- amorphous form of InGaZnO<sub>4</sub>, O atom (bonded to 2 In and 1 Zn; 3.02 Å from the defect) at interstitial H (charge -1; as a hydroxyl; nearest metals Ga at 2.5 Å, In at 2.6 Å, Zn at 2.8 Å, Zn at 2.9 Å and In at 3.1 Å): HSE06 on r²SCAN geometries (remark: such values missed their lab check; a learned potential made the glass; it may ionize in a larger cell; metals trap two of the electrons, and in HSE06 such forms are almost never as stable as charge +1) ¹⁷O quadrupolar coupling constant C_Q 4.41 MHz